Computed values

## h-BN (P63/mmc), interstitial H
r²SCAN results
transition level ε(+1/−1) measured from the VBM: 2.46 eV

## (20-1)-oriented Ag2Al2SeTe3 surface (C2, No. 5), top layer Te, then Al, from the bulk band edges
r2SCAN+rVV10 results
ionization energy: 5.5 eV